Calculated properties

Q: What does DD-PBE0 give for F on O's site in amorphous In-Ga-Zn oxide (In:Ga:Zn = 5:1:6) (at an O site originally bonded to In at 1.99 Å, In at 2.19 Å, In at 2.20 Å, In at 2.24 Å) (remark: a learned potential made the glass; not checked against measurements; one site in one model)?
A: The (+/−) transition level below the conduction band is -0.20 eV.